compound  theory  remark  single-path rate of place exchange between adatom and surface atom at 25 °C [s⁻¹]  single-path rate of place exchange between adatom and surface atom at 100 °C [s⁻¹]  single-path rate of place exchange between adatom and surface atom at 250 °C [s⁻¹]  single-path rate of place exchange between adatom and surface atom at 400 °C [s⁻¹]
Cu adatom (single) on Cu(100), top layer Cu_3Sn in composition  transition-state theory on PBEsol with r²SCAN+rVV10's prefactor  not checked against measurements; the adatom is partly embedded, or the surface buckles under it; probably depends on the cell's size; the added element's arrangement is assumed; the prefactor is assumed, and may be tenfold off  220000  7e+06  3.6e+08  3.1e+09